Simulation summary

transition-state theory on optB88-vdW//r2SCAN+rVV10 predicts that the reaction O-[C2H6ClSi]* + Hf(NMe2)4 → O-Hf(NMe2)3* + [C2H6ClSi]NMe2 (Hf(NMe2)4 = tetrakis(dimethylamido)hafnium) at a full inhibitor layer of dichlorodimethylsilane (bound by SiMe2Cl2 + H* → SiC2H6Cl* + HCl; 2.8 per nm²), less one molecule per cell, on amorphous SiO2 with 4.1 OH/nm² (lateral cell area 1.45 nm², under 10 Pa of gas) (remark: not checked against measurements; from a constrained structure, not a true saddle; one patch of a glass that a learned potential made; the slab has a lower form; the true top may be higher; with estimated vibrations) has a log10 of the rate constant of the reaction from the adsorbed state in s⁻¹ (250 °C) of 0.9.